Task: estimate the optB88-vdW//r2SCAN+rVV10 result for Mo(CO)6 adsorbed on a full inhibitor layer of isopropanol (bound by iPrOH → C3H7O* + ½ H2; 3.9 per nm²), less one molecule per cell, on bare Mo(110) (1.54 nm² cell) (remark: not checked against measurements).
Answer: adsorption energy for molecular (undissociated) adsorption, negative if favorable -0.63 eV

Task: estimate the HISS result for a Si dangling bond (backed by three Si, a centre of the Pb family) near the interface of Si<sub>2</sub>N<sub>2</sub>O/Si(001) (0.8 Å into the Si from interface 1, total charge +1, reaction: Si-H → bare Si + H in a nearby bond) (remark: one path at one site in one model; the same calculation in HSE06 missed its lab check).
Answer: reverse energy barrier 0.98 eV

Q: What does rev-vdW-DF2//r2SCAN+rVV10 give for tetrakis(ethylmethylamido)hafnium adsorbed on a full inhibitor layer of pyridine (bound by pyridine → C5H4N* + ½ H2; 4.7 per nm²) on bare (111) face of copper (in-plane cell area 1.48 nm²) (remark: not checked against measurements)?
A: The adsorption energy for molecular (undissociated) adsorption, negative if favorable is -0.64 eV.

Task: estimate the optB88-vdW//rev-vdW-DF2 result for Al(C2H5)3 adsorbed on Al-terminated θ-CuAl2(001) precovered with 1.1 acac per nm² (1.83 nm² cell, acac: acetylacetonate) (remark: the same calculation in rev-vdW-DF2 missed its lab check on clean surfaces; the surface itself rearranges; it may split as it lands; the clean surface's cell may differ in width).
Answer: ΔΔE_ads vs. clean surface (positive = weaker binding) -0.29 eV

Q: What does HSE06 on r2SCAN geometries give for an In atom (bonded to 6 O; to 5 O without the defect; 2.85 Å from the defect) at interstitial H (charge -1; as a hydroxyl; nearest metals Zn at 2.5 Å, Zn at 2.6 Å, Zn at 2.6 Å, In at 2.9 Å and In at 2.9 Å) in amorphous multicomponent oxide with In, Ga and Zn cations in a mole ratio of 5:1:3 (remark: such values missed their lab check, which had only other elements; a learned potential made the glass; metals trap two of the electrons, and in HSE06 such forms are almost never as stable as charge +1; includes a lasting rearrangement of the glass)?
A: The C_Q (e²qQ/h) of ¹¹⁵In is -256 MHz.

Task: estimate the DFT-r2SCAN result for a Ga-for-Ge substitution next to an O vacancy in rutile germanium oxide [P4<sub>2</sub>/mnm, No. 136] (defect charge of +1) (remark: such values missed their lab check).
Answer: initial-state O 1s BE shift vs. pristine bulk (one atom, 1.8 Å from defect center) 0.58 eV, initial-state O 1s BE shift vs. the perfect crystal (avg. of 2 atoms, 2.1 Å from defect center) 0.06 eV, initial-state O 1s BE shift vs. pristine bulk (one atom, 2.2 Å from defect center) -0.14 eV, initial-state Ge 2p BE shift vs. pristine bulk (one atom, 2.5 Å from defect center) 0.73 eV, initial-state ΔBE(O 1s) w.r.t. perfect crystal (one atom at r = 2.9 Å from defect center, 3rd highest value of 3 site types at this r) -0.12 eV and initial-state chemical shift of the oxygen 1s binding energy with respect to the defect-free host, averaged over 2 atoms 2.9 Å from the defect centre (2nd of 3 environments at that distance in descending order of value) 0.53 eV

Q: What does HISS give for S-decorated O vacancy near the interface of amorphous HfO<sub>2</sub> on amorphous In<sub>2</sub>O<sub>3</sub> (2.0 Å into the a-HfO<sub>2</sub> from interface 1) (remark: one site in one model; includes a wider rearrangement of the stack; the same calculation in HSE06 missed its lab check)?
A: The thermodynamic transition level ε(+4/+2) relative to the valence band maximum of amorphous In<sub>2</sub>O<sub>3</sub> is 2.39 eV.

Task: estimate the r2SCAN+rVV10 result for the 180° domain wall on (010) in polar orthorhombic (Pca21) HfO<sub>2</sub> (Pbca-like wall (tetragonal pattern reversed, polar layers in register), -2% biaxial strain across the polar axis) (remark: not checked against measurements).
Answer: σ<sub>DW</sub> -78.8 mJ/m², DW motion barrier, whole wall one step, O crossing the cation plane 214.7 mJ/m², field that removes the barrier for the whole wall to move at 0 K (with oxygen crossing the cation plane) 15 MV/cm, polarisation change across the domain wall, with oxygen crossing the cation plane 133.8 μC cm⁻² and excess length normal to the domain wall -4 pm